At the r2SCAN meta-GGA level, a vacancy of O next to interstitial H in HfZrO4 (space group Pc) (polar orthorhombic phase, Hf and Zr in alternate (001) planes, charge +1, at a 3-fold site of O, C1 symmetry, local vibrational mode: the highest of 3) (remark: the H fills the vacancy; the structure may be metastable in r2SCAN) shows a harmonic frequency of 1294 cm^-1 and a harmonic vibrational frequency of the deuterated defect (H → D) of 931 cm^-1.